SOGGA predicts that RhVTe in No. 216 has a formation energy per atom of -0.1 eV atom⁻¹.

TM gives TiZrSi in No. 139 a formation energy per atom of -0.9 eV atom⁻¹.

r2SCAN gives Sn5CdTe6 in No. 12 a formation energy per atom of -0.3 eV atom⁻¹.

PBEsol predicts that AlIn5As4Sb2 in No. 156 has a formation energy per atom of -0.2 eV atom⁻¹.

PBEsol gives CdTe in P6422 a formation energy per atom of -0.3 eV atom⁻¹. Experiment gives CdTe (F-43m) a formation enthalpy of -24.3 kcal/mol, or -0.5269 eV/atom (298 K).

BEEF-vdW predicts that Ir2Pd3RuSi3 in No. 38 has a formation energy per atom of -0.5 eV atom⁻¹.

r2SCAN+D3(BJ) predicts that CaSbS3 in R-3 has a formation energy per atom of -1.0 eV atom⁻¹.

PBEsol predicts that IrZnCl6 in No. 148 has a formation energy per atom of -0.7 eV atom⁻¹.

PBEsol gives CuLiSr2P2 in No. 25 a formation energy per atom of -0.9 eV atom⁻¹.

r2SCAN predicts that LaGeNbO6 in No. 163 has a formation energy per atom of -2.8 eV atom⁻¹.

WC predicts that CaSnZn2O4 in Pmm2 (remark: doubtful: it includes the strain energy of another functional's geometry) has a formation energy per atom of -1.7 eV atom⁻¹.

LDA predicts that CdNaI3 in No. 148 has a formation energy per atom of -1.1 eV atom⁻¹.